{"compound": "Ge5SSe3Te", "space_group": "R3m", "system": "under 4 GPa pressure", "method": "DFT-PBEsol", "unit cell dimension a [Å]": 3.881, "c-axis length [Å]": 47.66, "crystallographic density D_x [g/cm³]": 6.088, "average nearest-neighbour interatomic distance [Å]": 2.679, "shortest S–neighbor distance in the first coordination shell [Å]": 2.587, "longest S–X distance (X = first-shell neighbor) [Å]": 2.738}
{"compound": "ScZrNO2", "space_group": "I212121", "system": "at 8 GPa", "method": "DFT-HSE06", "unit cell dimension a [Å]": 5.331, "lattice constant b [Å]": 5.629, "c-axis length [Å]": 7.975, "crystallographic density D_x [g/cm³]": 5.056, "average nearest-neighbour interatomic distance [Å]": 2.048, "⟨d_NN⟩ (Sc site, 5-fold coordination) [Å]": 2.141}
{"compound": "Sc4BiSe3", "space_group": "Pmmm", "system": "uniaxial strain ε = +1.2% along [010]", "method": "DFT-r2SCAN", "unit cell dimension a [Å]": 3.942, "lattice constant b [Å]": 5.700, "c-axis length [Å]": 7.942, "crystallographic density D_x [g/cm³]": 5.822, "average nearest-neighbour interatomic distance [Å]": 2.753, "shortest Bi–neighbor distance in the first coordination shell [Å]": 2.850}
{"compound": "Zr2TaNbGe2", "space_group": "Immm", "system": "biaxially strained by +1.2% in the (001) plane", "method": "DFT-r2SCAN", "unit cell dimension a [Å]": 3.893, "lattice constant b [Å]": 3.939, "c-axis length [Å]": 14.83, "crystallographic density D_x [g/cm³]": 8.784, "average nearest-neighbour interatomic distance [Å]": 2.791, "shortest Zr–neighbor distance in the first coordination shell [Å]": 2.816}
{"compound": "MnPdS2", "space_group": "R-3m", "method": "DFT-PBEsol", "unit cell dimension a [Å]": 3.108, "c-axis length [Å]": 21.77, "crystallographic density D_x [g/cm³]": 6.167, "average nearest-neighbour interatomic distance [Å]": 2.258}
{"compound": "C6H11Cl3O2", "space_group": "P21/c", "method": "HSE06+D3", "unit cell dimension a [Å]": 12.58, "lattice constant b [Å]": 4.985, "c-axis length [Å]": 16.32, "crystallographic density D_x [g/cm³]": 1.628, "average nearest-neighbour interatomic distance [Å]": 1.166, "β (conventional cell) [°]": 118.0}
{"compound": "NbMoCr2N2", "space_group": "P4mm", "system": "-1.5% biaxial strain in the (001) plane", "method": "DFT-r2SCAN", "unit cell dimension a [Å]": 2.938, "c-axis length [Å]": 7.367, "crystallographic density D_x [g/cm³]": 8.380, "average nearest-neighbour interatomic distance [Å]": 2.062, "shortest N–neighbor distance in the first coordination shell [Å]": 1.994, "longest N–X distance (X = first-shell neighbor) [Å]": 2.338}
{"compound": "C20H14N4", "space_group": "P-1", "system": "under 3 GPa pressure", "method": "r2SCAN+D3(BJ)", "unit cell dimension a [Å]": 5.418, "lattice constant b [Å]": 7.469, "c-axis length [Å]": 8.190, "crystallographic density D_x [g/cm³]": 1.642, "average nearest-neighbour interatomic distance [Å]": 1.155}